Calculated properties

Compound & Space group & System & Theory & Remark & Surface energy σ [J/m^2] \\
\hline
Pb2OFCl & Cmme & (110) surface, 5.3 Å film & PBEsol & doubtful: it includes the strain energy of another functional's geometry & 0.34 \\